Simulation summary

Nb6Mn3O11 (P-3m1, no. 164) | r²SCAN+U | elastic stiffness C11: 320 GPa | elastic stiffness C12: 135 GPa | elastic stiffness C13: 131 GPa | elastic stiffness C33: 322 GPa | elastic stiffness C44: 57.1 GPa | elastic stiffness C14: 2.4 GPa
C7H5Br2NS (P21/c, no. 14) | r²SCAN+rVV10 | average Bader charge of C: 0.07 e | average Bader charge of H: 0.18 e | average Bader charge of N: -1.33 e | average Bader charge of S: 0.08 e | average Bader charge of Br: -0.05 e